| compound | case | theory | remark | result |
|---|---|---|---|---|
| polar orthorhombic (Pca21) ZrO2 with uncompensated vacancies on 1.56% of the O sites | (001) film at +2% biaxial strain, Zr32O63 cell, single domain, axis 1 the long one and 3 along the polarization as counted from fluorite | DFT (LDA) | not checked against measurements | e33 -2.54 C/m²; e31 -2.05 C/m²; e32 -1.90 C/m²; e15 -0.41 C/m²; e24 0.62 C/m² |
| HfO2 (polar orthorhombic, Pca2_1) co-doped with La on 12.5% and Ti on 6.25% of cation sites, with charge-compensating vacancies on 3.12% of the O sublattice | stress-free, one Hf26La4Ti2O62 SQS, monodomain, 1 = long axis, 3 = polarization direction with fluorite as the nonpolar reference | DFT (LDA) | not checked against measurements; the polar phase is strongly distorted; functionals disagree widely | e33 -0.56 C/m² |